| Formula | Symmetry | Case | Theory | Remark | D(E) averaged from about 0.4 eV below to about 0.4 eV above EF [states/eV per atom] |
|---|---|---|---|---|---|
| CuGa5 | #140 | neutral missing Ga atom (10-fold site), 24-atom simulation cell | WC | doubtful | 0.281 |